crystal; space group; functional; states at the Fermi level [per eV per atom]
GdNi2As2; I4/mmm; r²SCAN; 0.34